DFT results

| formula | space group | case | functional | remark | energy of formation [eV] |
|---|---|---|---|---|---|
| Ga2AlNP2 | Cm | neutral antisite aluminum on the phosphorus sublattice (site 2 of 4), 36-atom supercell, referenced to the pure elements | r2SCAN+rVV10 | - | 2.14 |
| Ca3Cu2Ni2As4 | P-3m1 | neutral Ni vacancy, 33-atom cell, from the pure elements | OFR2 | doubtful: it includes the strain energy of another functional's geometry | 1.32 |
| ordered ZnS0.25Te0.75 | R3m | neutral vacant sulfur site, 32-atom supercell, referenced to the pure elements | rev-vdW-DF2 | doubtful: it includes the strain energy of another functional's geometry | 3.15 |
| La6RhP2S3 | C2/m | neutral vacant lanthanum site (next to 2 P, 1 Rh and 3 S), 36-atom supercell, referenced to the pure elements | r2SCAN | - | 3.76 |